At the HSE06 hybrid DFT level, As substituting for Ge in Ni5Al2Ge in C2/m (1 in 4) shows an energy of substitution of 0.38 eV.

According to N12, a (11-20)-oriented surface of YAlCO in R-3m, no. 166 (6.9 Å slab) has an electron affinity χ of 1.81 eV.